Compound  Case  Theory  Remark  log10 of the reactive uptake coefficient at 250 °C
bare Mo(110) surface  reaction Mo(NtBu)2(NMe2)2 → Mo(NtBu)2(NMe2)* + NMe2* (Mo(NtBu)2(NMe2)2 = bis(tert-butylimido)bis(dimethylamido)molybdenum) at a full inhibitor layer of 3-hexyne (bound by hexyne → C6H9* + ½ H2; 3.3 per nm²), 1.54 nm² cell, gas at 10 Pa  transition-state theory on rev-vdW-DF2//r2SCAN+rVV10  not checked against measurements; from a constrained structure, not a true saddle; with estimated vibrations  -43.0
bare TiN(100) surface  reaction Mo(C6H6)2 → C12H11Mo* + H* (by C-H scission, on the surface's metal atoms) at a full inhibitor layer of butanethiol (bound by BuSH → C4H9S* + ½ H2; 5.6 per nm²), less one molecule per cell,, 1.78 nm² cell, gas at 10 Pa  transition-state theory on r2SCAN+rVV10  not checked against measurements; a structure isn't fully relaxed; no saddle was found; the inhibitors move aside, over an unknown barrier; the products lie above the transition state; the reference layer relaxed to a lower form; with estimated vibrations  -32.1